Calculated properties

Cd2ZnS2Se (Imm2); SCAN+rVV10; theoretical bandgap: 1.5 eV
monoclinic K₂Na₂SnO₄ (C2/m, no. 12); r2SCAN50; theoretical Eg (direct): 5.729 eV